Computed values

- Sn3SSe5 (space group Cm): r2SCAN+D3(BJ) mean interlayer spacing ⟨d⟩ 6.199 Å